Simulation summary

rock-salt tin selenide(110) slab (Fm-3m, #225), 6.4 Å thick film by PBEsol => surface formation energy 0.6 J/m^2
pyrite-type palladium diantimonide(001) slab, 6.5 Å thick film by vdW-DF-C09 (remark: doubtful: it includes the strain energy of another functional's geometry) => surface formation energy 1.0 J/m^2
CoBr2Cl (Cmcm, #63) by HSE06 (remark: doubtful: it includes the strain energy of another functional's geometry) => energy relative to the composition-weighted average of CoCl3 and CoBr3 in their P63/mcm forms -0.986 meV atom⁻¹
ZrSi2N4 (I-42d, #122) by PBEsol (remark: doubtful: it includes the strain energy of another functional's geometry) => E_form -1.3 eV atom⁻¹